Computed values

Al7GaN4P4 in P1
functional: r²SCAN0
remark: doubtful: it includes the strain energy of another functional's geometry
E_mix (ref. Ga₂NP and Al₂NP, both Cm): 18.87 meV per atom